Calculated properties

## PdRuY₂C in P4/mmm, #123, 99Ru Mössbauer spectrum
r2SCAN results
Ru isomer shift δ (vs. Ru metal): 0.02 mm/s
Mössbauer quadrupole coupling of ruthenium: -2.33 mm/s
zz component of the Ru electric-field-gradient tensor in its principal axis system: -30.1 ×10²¹ V/m²
asymmetry parameter η of the Ru EFG tensor: 0.00